Computed values

compound; space group; method; highest spin magnetic moment μ_spin in any atom-centred sphere with 4f moments left out [Bohr magnetons]
Cr1 O6 Pr1 Te1; P-31c; r2SCAN+U; 2.43